DFT results

Compound; Case; Theory; Remark; Result
O_i defect in amorphous In-Ga-Zn oxide, cation ratio In:Ga:Zn = 2:3:1; at a site where it rests at charge 0 as a peroxide ion, with O bonded to Ga at 1.94 Å, In at 2.25 Å, Ga at 2.29 Å, and O bonded to In at 2.21 Å, In at 2.35 Å, Fermi level at the conduction band minimum, against ½O2; HSE06 (relaxed in HSE06); "a learned potential made the glass; not checked against measurements, and a related check on crystals missed; one site in one model; a lower form of another sort isn't counted"; E_form, charge state -1 0.65 eV
N on O's site in amorphous In-Ga-Zn oxide (In:Ga:Zn = 1:1:2); at an O site originally bonded to Zn at 1.96 Å, Zn at 1.97 Å, Zn at 2.12 Å, In at 2.17 Å, Fermi level at the conduction band minimum, against ½N2 and ½O2; r2SCAN; "a learned potential made the glass; not checked against measurements, and a related check on crystals missed; a single hole may be bound too weakly; one site in one model"; E_form, charge state 0 4.42 eV
CHCHCHCCHC(ads) on Rh(111); -; rev-vdW-DF2; this method missed its lab check; formation energy w.r.t. CH4(g) + H2(g) 5.88 eV
O_i defect in amorphous In-Ga-Zn oxide, cation ratio In:Ga:Zn = 2:1:1; at a site where it rests at charge 0 as a peroxide ion, with O bonded to Zn at 2.06 Å, In at 2.18 Å, In at 2.40 Å, and O bonded to In at 2.16 Å, In at 2.19 Å, Zn at 2.28 Å, Fermi level at the conduction band minimum, against ½O2; HISS; "a learned potential made the glass; not checked against measurements, and a related check on crystals missed; a single hole may be bound too weakly; one site in one model"; E_form, charge state -1 0.03 eV
Mo(CH2CHCHCH2)(ads) on Mo(110); -; r²SCAN+rVV10//rev-vdW-DF2; the same calculation in rev-vdW-DF2 missed its lab check; formation energy relative to Mo(s), CH4(g) and H2(g) 3.22 eV
PF2 on Ni-terminated δ-Ni2Si(100), indexed with b < a < c; -; optB88-vdW//rev-vdW-DF2; the same calculation in rev-vdW-DF2 missed its lab check; formation energy w.r.t. HF(g) + PH3(g) + H2(g) -2.31 eV
SiBrI adsorbed on Si-terminated C54-TiSi2(111); -; RPBE//rev-vdW-DF2; "the same calculation in rev-vdW-DF2 missed its lab check; some starts fell apart, so it may be short-lived"; E_form using HBr, SiH4, HI and H2 gases as references -1.39 eV
SiHBr adspecies on the Si termination of tetragonal MoSi2(112); -; optB88-vdW//rev-vdW-DF2; the same calculation in rev-vdW-DF2 missed its lab check; formation energy w.r.t. SiH4(g) + HBr(g) + H2(g) -1.51 eV